amorphous oxide of Ga and Zn in the atomic ratio 1:1, O atom (bonded to 2 Ga and 2 Zn; 3.55 Å from the defect) at interstitial H (charge +1; as a hydroxyl; nearest metals Zn at 2.3 Å, Zn at 2.4 Å, Zn at 2.4 Å, Zn at 2.6 Å and Ga at 3.6 Å) | DFT (r2SCAN) (remark: not checked against measurements; a learned potential made the glass; without the cell's charged background, about 0.2 eV higher per unit of positive charge; with the core hole its sign may differ) | initial-state O 1s binding energy relative to the average for oxygen in the defect-free film 0.15 eV | initial-state contribution to the O 1s binding energy shift, referenced to the same atom with no defect present 0.10 eV
amorphous In-Ga oxide (In:Ga = 1:5), O atom (bonded to 3 Ga; 2.64 Å from the defect) at an O vacancy with two H 3.9 and 4.1 Å away (charge 0; as two H on metals; the missing O was bonded to 3 Ga; the metals nearest to the vacant site are Ga at 2.1 Å, Ga at 2.1 Å, Ga at 2.8 Å, Ga at 2.9 Å and Ga at 2.9 Å) | DFT (r2SCAN) (remark: not checked against measurements; a learned potential made the glass; includes a lasting rearrangement of the glass; with the core hole its sign may differ) | initial-state O 1s binding energy relative to the average for oxygen in the defect-free film -0.16 eV | initial-state contribution to the O 1s binding energy shift, referenced to the same atom with no defect present -0.04 eV
amorphous In-Ga-Zn oxide (In:Ga:Zn = 2:1:1), O atom (bonded to 3 In and 1 Zn; 2.61 Å from the defect) at interstitial H (charge -1; as H on metal; nearest metals In at 1.8 Å, Ga at 1.9 Å, Ga at 2.7 Å, Ga at 3.2 Å and In at 3.2 Å) | DFT (r2SCAN) (remark: not checked against measurements; a learned potential made the glass; the structure isn't a minimum in HSE06; usually not the lowest form at this charge; includes a lasting rearrangement of the glass; without the cell's charged background, about 0.2 eV higher per unit of positive charge; with the core hole its sign may differ) | initial-state O 1s binding energy relative to the average for oxygen in the defect-free film -0.09 eV | initial-state contribution to the O 1s binding energy shift, referenced to the same atom with no defect present -0.24 eV
amorphous In-Ga-Zn oxide (In:Ga:Zn = 3:1:2), O atom (bonded to 1 In, 1 Ga and 1 Zn; 3.19 Å from the defect) at an O vacancy holding one H (charge +1; as H on metal; the missing O was bonded to 1 In and 2 Zn; nearest metals Zn at 1.9 Å, Zn at 2.0 Å, In at 2.1 Å, In at 3.3 Å and Ga at 3.4 Å) | DFT (r2SCAN) (remark: not checked against measurements; a learned potential made the glass; without the cell's charged background, about 0.2 eV higher per unit of positive charge; with the core hole its sign may differ) | initial-state O 1s binding energy relative to the average for oxygen in the defect-free film -0.05 eV | initial-state contribution to the O 1s binding energy shift, referenced to the same atom with no defect present 0.18 eV
amorphous oxide of Ga and Zn in the atomic ratio 2:1, O atom (bonded to 1 Ga and 3 Zn; 3.22 Å from the defect) at an O vacancy (charge +2; the missing O was bonded to 2 Ga and 1 Zn; nearest metals Zn at 1.8 Å, Ga at 2.1 Å, Ga at 2.6 Å, Zn at 3.0 Å and Ga at 3.3 Å) | DFT (r2SCAN) (remark: not checked against measurements; a learned potential made the glass; without the cell's charged background, about 0.2 eV higher per unit of positive charge; with the core hole its sign may differ) | initial-state O 1s binding energy relative to the average for oxygen in the defect-free film 1.03 eV | initial-state contribution to the O 1s binding energy shift, referenced to the same atom with no defect present 0.02 eV
amorphous Ga-Zn oxide (Ga:Zn = 1:5), O atom (of a hydroxyl; neighbours Zn at 2.06 Å (which has 5 O), Zn at 2.07 Å (4 O), Zn at 2.10 Å (3 O); H at 0.970 Å; 0.97 Å from the defect) at interstitial H (charge -1; as a hydroxyl; nearest metals Zn at 2.3 Å, Zn at 2.3 Å, Zn at 2.4 Å, Zn at 2.4 Å and Zn at 2.5 Å) | DFT (r2SCAN) (remark: not checked against measurements; a learned potential made the glass; it may ionize in a larger cell; metals trap two of the electrons, and in HSE06 such forms are almost never as stable as charge +1; includes a lasting rearrangement of the glass; without the cell's charged background, about 0.2 eV higher per unit of positive charge; with the core hole its sign may differ) | initial-state O 1s binding energy relative to the average for oxygen in the defect-free film 0.33 eV | initial-state contribution to the O 1s binding energy shift, referenced to the same atom with no defect present 0.17 eV
amorphous 1:3:6 indium-gallium-zinc oxide, O atom (bonded to 1 In and 3 Zn; 2.98 Å from the defect) at an O vacancy with one H 2.3 Å away (charge -1; as H on metal; the missing O was bonded to 1 Ga and 3 Zn; the metals nearest to the vacant site are Ga at 1.5 Å, Zn at 1.7 Å, Zn at 1.7 Å, Zn at 2.6 Å and In at 3.4 Å) | DFT (r2SCAN) (remark: not checked against measurements; a learned potential made the glass; metals trap two of the electrons, and in HSE06 such forms are almost never as stable as charge +1; without the cell's charged background, about 0.2 eV higher per unit of positive charge; with the core hole its sign may differ) | initial-state O 1s binding energy relative to the average for oxygen in the defect-free film -0.10 eV | initial-state contribution to the O 1s binding energy shift, referenced to the same atom with no defect present -0.21 eV
amorphous In-Zn oxide (In:Zn = 1:1), O atom (bonded to 2 In and 1 Zn; to 3 In and 1 Zn without the defect; 2.40 Å from the defect) at interstitial H (charge -1; as a hydroxyl; nearest metals In at 2.6 Å, In at 2.7 Å, In at 3.2 Å, In at 3.2 Å and In at 3.4 Å) | DFT (r2SCAN) (remark: not checked against measurements; a learned potential made the glass; it may ionize in a larger cell; metals trap two of the electrons, and in HSE06 such forms are almost never as stable as charge +1; without the cell's charged background, about 0.2 eV higher per unit of positive charge; with the core hole its sign may differ) | initial-state O 1s binding energy relative to the average for oxygen in the defect-free film -0.53 eV | initial-state contribution to the O 1s binding energy shift, referenced to the same atom with no defect present -0.71 eV